First-principles data

Compound & Symmetry & Case & Functional & Calculated largest E$_{g}$ near the Fermi energy [eV] & Calculated HOMO-LUMO energy gap ΔE$_{HL}$ [eV] \\
\hline
triclinic Li$_{4}$O$_{5}$Te & P$\bar{1}$, no. 2 & oxygen-site sulfur (site 5 of 5), 1 of 20 replaced & TASK & 3.673 & 3.673 \\
monoclinic CdHgMgTe$_{3}$ & Cm, no. 8 & mercury-site copper, 1 of 6 replaced & GGA-PBEsol & 0.668 & 0.000 \\